[HSE06] near-interfacial V_Si center in an Al2O3-on-Si(001) stack, 4.6 Å into the Si from interface 2, the lower (001) face of Si against Al2O3, at a site bonded to 4 Si (remark: one site in one model; this method missed its lab check): A_iso(29Si) of the atom with the highest spin population, q = -3 = -724.8 MHz
[HSE06] O vacancy with added H and NH2 near the interface of SiO2 on Si(001) (model 2), 0.8 Å deep in Si, measured from interface 1 (remark: one site in one model; this method missed its lab check): A_iso(29Si) of the atom with the highest spin population, q = +1 = -303.0 MHz
[HSE06] N_Si–H complex near the Si(001)/HfO2 interface, depth 1.8 Å in the Si, upper (001) face against HfO2, interface 1 (remark: one site in one model; the passivant doesn't stay bonded at the defect; this method missed its lab check): A_iso(29Si) of the atom with the highest spin population, q = -1 = -243.8 MHz
[HSE06] V_N–H complex near the SiO2/polar GaN interface, at a depth of 1.3 Å in GaN, measured from interface 1 between its Ga face (0001) and SiO2 (remark: one site in one model; its depth differs with its charge; this method missed its lab check): A_iso(29Si) of the atom with the highest spin population, q = +1 = -306.3 MHz
[HSE06] a C vacancy near the interface of SiO2 on the polar faces of 4H-SiC (model 3), 1.2 Å into the 4H-SiC from interface 1, the Si face, (0001), of 4H-SiC against SiO2, at a site bonded to 4 Si (remark: one site in one model; the defect moves or rebonds away from this site; this method missed its lab check): A_iso(29Si) of the atom with the highest spin population, q = +1 = -341.3 MHz
[HSE06] N dangling bond (two Si back-bonds) carrying added F in the interface region of Si3N4 on polar Al0.25Ga0.75N, N-face (000-1) Al0.25Ga0.75N/a-Si3N4 interface 2, 1.8 Å into the Si3N4 (remark: one site in one model; this method missed its lab check): A_iso(29Si) of the atom with the highest spin population, q = -1 = -893.9 MHz